Computed values

compound; symmetry; case; method; remark; result
CdTl2O2Cl4; No. 11; -; r²SCAN+rVV10; -; net magnetization 0.00 μB per atom
AuPtMg; No. 62; (0 0 1) face; r2SCAN; -; vacuum work function 4.50 eV
CsPaO3; Cmmm; (110) surface; r²SCAN+rVV10; -; VBM depth below vacuum 4.45 eV
10^18.3 cm⁻³ P-doped ZnTe from growth at 625 °C and anion share 0.8; -; -; our DFT code (r²SCAN); -; "log10 of the free hole concentration p in cm⁻³ 18.26; acceptor ionization energy E_A 0.0447 eV; dopant supersaturation -0.265 eV"
AcSe; Fm-3m; -; PBE; -; "density 8.06 g/cm3; energy relative to competing phases -139 meV/atom; cohesive energy E_c 5.02 eV per atom; Fermi-level density of states 0.62 per eV per atom"
20 µm of 3C-AlN, doped to 2e15 cm⁻³; -; -; PBEsol; -; energy of formation from the binary constituents 22.7 meV/atom
Cd2Rb3Br2F5; No. 139; -; r2SCAN; -; "hole self-trapping energy 0.72 eV; self-trapped hole level depth 2.32 eV"
BiCsO2; No. 15; -; r2SCAN; -; net magnetization 0.00 μB per atom
10^18 cm⁻³ Be-doped GaAs from growth at 600 °C and anion share 0.7; -; -; VASP (PBEsol with hybrid band edges); -; "log10 of the free hole concentration p in cm⁻³ 17.96; base-10 logarithm of the compensating charge per cubic centimeter 14.36; decimal logarithm of the solubility in atoms per cubic centimetre 19.83; dopant supersaturation -0.647 eV"
4H-SiC with aluminum and germanium doping concentrations of 10^17.5 and 10^20.7 cm⁻³, respectively, annealed at 1200 °C after growth at 1800 °C with an anion share of 0.5 and a hydrogen pressure of 10^−1 bar; -; -; VASP (PBEsol with hybrid band edges); "hydrogen from H2 or its compound with the anion, whichever gives it the lower chemical potential; in holes, at the solubility limit"; log₁₀(doping limit/cm⁻³) 17.70
tantalum oxyphosphate; No. 129; -; PBEsol; -; net magnetization 0.00 μB per atom
RuY2Li; No. 225; (1 1 1) face; r²SCAN+rVV10; -; vacuum work function 2.76 eV
TaTi2AgS6; No. 156; -; r²SCAN+rVV10; -; ΔH_f -1.26 eV per atom
YCaS2; No. 166; -; r2SCAN; -; "E_surf for the lowest-energy termination of the most easily formed face 0.63 J/m^2; electron work function for the energetically most favorable surface orientation and termination 2.03 eV"
Cu2BaS2; No. 12; H interstitial (H_i); the study of a defect (r²SCAN, against HSE06's band edges); -; formation energy of the defect with the Fermi level at mid-gap, under growth conditions that favour it 1.47 eV
⅔ F + ⅓ H on diamond (111); -; -; VASP (PBE); -; reaction energy for surface grafting 0.718 eV per site
MgBe2O3; Cmc21; -; r2SCAN; -; "elastic shear modulus 105 GPa; Young's modulus (Y) 265 GPa"
Sn2RbTe2Cl; No. 31; -; HSE06; -; average volume per atom 35.5 Å3/atom
InAlS3; Cmc21; -; HSE06; -; net magnetization 0.00 μB per atom
BN: monolayer hexagonal BN with 1 Al and 4 C added, and 1 B removed, structure e04f4b; -; -; our DFT code (PBEsol); -; ΔE vs. initial structure -8.54 eV
ThCeN3H; No. 156; (11-22) face; r²SCAN+rVV10; may be polar; surface formation energy 1.18 J/m^2
IrLa2Si3; No. 191; (11-21) face; r2SCAN; -; surface formation energy 1.33 J/m^2
H-Si(NH)-S-Si-Cl dimer structure at +0.5% strain; -; -; PBE; -; strain and steric energy 1.50 eV per dimer
Ta2Ba5O10; No. 5; compare: mixture; LDA against the same mixture; -; LDA decomposition energy (compound minus competing-phase mixture) -11 meV/atom
Ru4CaLiAs4; No. 99; -; r2SCAN; -; "density 7.18 g/cm3; energy relative to competing phases 178 meV/atom; cohesive energy E_c 4.47 eV per atom; Fermi-level density of states 0.41 per eV per atom"
RhTbSi3; No. 107; -; r2SCAN; -; ΔH_f -0.81 eV per atom
PbRh2Th2; No. 127; (2 0 1) face; RPBE; on (201), nearest to Rh and Th; "dissociative adsorption barrier of gas-phase N2 (RPBE) 1.02 eV; RPBE transition-state energy for N2 dissociation 1.02 eV"
GaCu6Ir; No. 225; -; r2SCAN; -; "density 10.91 g/cm3; energy relative to competing phases 99 meV/atom; cohesive energy E_c 4.18 eV per atom; Fermi-level density of states 0.33 per eV per atom"
NaVO4H2; No. 19; -; r2SCAN; -; ΔH_f -1.90 eV per atom
LiAuI4O12; No. 2; -; HSE06; -; calculated electronic band gap 3.00 eV
Ru3LaSi2; No. 191; -; r2SCAN; -; "density 8.27 g/cm3; energy relative to competing phases 96 meV/atom; cohesive energy E_c 6.04 eV per atom; Fermi-level density of states 0.26 per eV per atom"
YBaNa3O4; No. 8; -; r2SCAN; -; "density 4.10 g/cm3; energy relative to competing phases 59 meV/atom; cohesive energy E_c 4.67 eV per atom"